Simulation summary

At the RPBE on rescaled r2SCAN geometries level, a free-standing wire, 0.46 nm across and running along [2-1-10], of Ni2Al3 (space group P-3m1, trigonal) (modeled as a periodic Al3Ni2 cell of 5 atoms) (remark: this method missed its lab check on elements' work functions) shows a work function of 3.94 eV.
According to PBEsol on rescaled r2SCAN geometries, a free-standing 0.57 nm thick (001) film of TaP (space group I41md) (4 atomic layers, unlike faces with the top one Ta-terminated, with 9 Cl atoms/nm² adsorbed in an ordered layer on the top face) (remark: this method missed its lab check on elements' work functions) has a work function (mean of the top and bottom faces) of 5.15 eV.
According to r2SCAN meta-GGA, a free-standing wire, 0.44 nm across and running along [0001], of titanium (space group P63/mmc, hexagonal) (4-atom repeat unit) (remark: this method missed its lab check on elements' work functions; magnetic here, unlike the bulk, perhaps spuriously) has a work function of 3.40 eV.
At the PBEsol on rescaled r2SCAN geometries level, a suspended (112)-oriented film, 1.22 nm in thickness, of diplatinum silicide (space group I4/mmm, tetragonal) (thickness of 6 atomic planes) (remark: this method missed its lab check on elements' work functions) shows a work function of 5.33 eV.
At the rev-vdW-DF2 level, the Ir(100) surface with an ethylcyclopentadienyl adlayer (simulation cell of 1.19 nm² in the surface plane) (remark: a forced packing, past saturation) shows a work function (4.2 per nm²) of 3.71 eV and a mean Bader charge per adsorbate (4.2 per nm²) of -0.27 e.
According to r2SCAN+rVV10, initially clean ZrN(100) after adsorption of 14.3 S atoms per nm² (lateral cell area of 0.84 nm²) (remark: a rebuilt layer, which a real surface needn't reach; its electronic state is in doubt; the slab may be too thin) has a work function of 4.93 eV and a change in work function from the unmodified surface of 2.64 eV.
At the r2SCAN meta-GGA level, a suspended (010)-oriented film, 2.93 nm in thickness, of titanium disilicide (space group Cmcm, orthorhombic) (21 atomic layers thick, Si surface and Ti subsurface layers on each side, 1.99 Å apart before relaxation) (remark: this method missed its lab check on elements' work functions) shows a work function of 5.22 eV.
At the RPBE on rescaled r2SCAN geometries level, a free-standing wire, 0.98 nm across and running along [2-1-10], of Pt2Al3 (space group P-3m1, trigonal) (modeled as a periodic Al12Pt8 cell of 20 atoms) (remark: this method missed its lab check on elements' work functions; partly reconstructed from the ideal cut) shows a work function of 4.21 eV.
According to rev-vdW-DF2//r2SCAN+rVV10, the clean (100) surface of cubic TaN after uptake of 5.2 O atoms/nm² (lateral cell area of 0.77 nm²) (remark: a rebuilt layer, which a real surface needn't reach; the starting surface has a lower form) has a work function of 4.71 eV and a change in work function from the unmodified surface of 1.19 eV.
At the rev-vdW-DF2 level, a layer of adsorbed AlCl on Al-terminated D0₂₃-ZrAl3(110) (simulation cell of 1.47 nm² in the surface plane) shows a work function (0.7 per nm²) of 4.49 eV, a mean Bader charge per adsorbate (0.7 per nm²) of -0.24 e, a work function (2.7 per nm²) of 5.32 eV, a mean Bader charge per adsorbate (2.7 per nm²) of -0.30 e, a work function (4.1 per nm²) of 5.29 eV and a mean Bader charge per adsorbate (4.1 per nm²) of -0.21 e.
According to rev-vdW-DF2//r2SCAN+rVV10, S adsorbed on clean W(110), coverage 14.2 nm⁻² (lateral cell area of 0.85 nm²) (remark: a rebuilt layer, which a real surface needn't reach; r2SCAN+rVV10 missed its lab check on level shifts) has a work function of 6.37 eV and a change in work function from the unmodified surface of 1.37 eV.
According to r2SCAN meta-GGA, a free-standing 1.41 nm thick (100) film of Mo3Si (space group Pm-3n) (11 atomic layers, both faces Mo/Si-terminated) (remark: this method missed its lab check on elements' work functions) has a work function of 4.62 eV.
According to RPBE on rescaled r2SCAN geometries, a free-standing 0.73 nm thick (001) film of ZrSi2 (space group Cmcm) (4 atomic layers) (remark: this method missed its lab check on elements' work functions) has a work function of 4.21 eV.
According to RPBE//r2SCAN+rVV10, initially bare Rh(111), after adsorbing 1.3 I per nm² (0.75 nm² cell) (remark: its electronic state is in doubt; r2SCAN+rVV10 missed its lab check on level shifts; r2SCAN+rVV10's magnetism here may be an artefact) has a work function of 4.59 eV and a change in work function from the unmodified surface of -0.40 eV.
At the rev-vdW-DF2//r2SCAN+rVV10 level, initially bare HfN(100), after adsorbing 29.4 F per nm² (0.81 nm² cell) (remark: a rebuilt layer, which a real surface needn't reach; the slab may be too thin) shows a work function of 6.97 eV and a change in work function from the unmodified surface of 4.14 eV.
According to rev-vdW-DF2, an adlayer of atomic N on Al/Ru-terminated RuAl(110) (1.01 nm² cell) (remark: lies above a mixture of thinner and denser layers in rev-vdW-DF2) has a work function (8.9 per nm²) of 5.58 eV, a mean Bader charge per adsorbate (8.9 per nm²) of -1.34 e, a work function (9.9 per nm²) of 5.57 eV and a mean Bader charge per adsorbate (9.9 per nm²) of -1.36 e.
At the r2SCAN meta-GGA level, a free-standing wire, 2.41 nm across and running along [111], of aluminium (space group Fm-3m, cubic) (199-atom repeat unit) (remark: this method missed its lab check on elements' work functions) shows a work function of 4.11 eV.
According to rev-vdW-DF2, an adlayer of Me-amd on Al/Cu-terminated θ-CuAl2(101) (1.41 nm² cell, Me-amd: N,N'-dimethylacetamidinate) has a work function (0.7 per nm²) of 3.64 eV, a mean Bader charge per adsorbate (0.7 per nm²) of -0.94 e, a work function (1.4 per nm²) of 3.03 eV, a mean Bader charge per adsorbate (1.4 per nm²) of -0.97 e, a work function (4.3 per nm²) of 1.81 eV and a mean Bader charge per adsorbate (4.3 per nm²) of -0.99 e.
According to RPBE on rescaled r2SCAN geometries, a suspended (0001)-oriented film, 1.32 nm in thickness, of niobium disilicide (space group P6222, hexagonal) (thickness of 6 atomic planes) (remark: this method missed its lab check on elements' work functions) has a work function of 3.94 eV.
According to PBEsol on rescaled r2SCAN geometries, a free-standing wire, 1.04 nm across and running along [110], of tantalum(IV) carbide (space group Fm-3m, cubic) (modeled as a periodic Ta12C12 cell of 24 atoms) (remark: this method missed its lab check on elements' work functions) has a work function of 4.65 eV.
According to r2SCAN on rescaled PBEsol geometries, a free-standing 0.87 nm diameter [110] nanowire of Ni (space group Fm-3m) (14 atoms per repeat) (remark: this method missed its lab check on elements' work functions) has a work function of 4.52 eV.
According to PBEsol on rescaled r2SCAN geometries, a free-standing wire, 1.21 nm across and running along [110], of Ru2Al3 (space group I4/mmm, tetragonal) (modeled as a periodic Al22Ru15 cell of 37 atoms) (remark: this method missed its lab check on elements' work functions) has a work function of 4.27 eV.
According to RPBE//r2SCAN+rVV10, the (010) surface of NiSi (indexed in Pnma with b as the shortest axis), initially clean, following adsorption of 14.2 oxygen atoms per nm² (lateral cell area of 1.13 nm²) (remark: a rebuilt layer, which a real surface needn't reach; the starting surface has a lower form) has a work function of 5.31 eV and a change in work function from the unmodified surface of 0.76 eV.
According to r2SCAN+rVV10, initially bare NbN(100), after adsorbing 7.7 H per nm² (0.78 nm² cell) (remark: a rebuilt layer, which a real surface needn't reach) has a work function of 3.00 eV and a change in work function from the unmodified surface of -0.18 eV.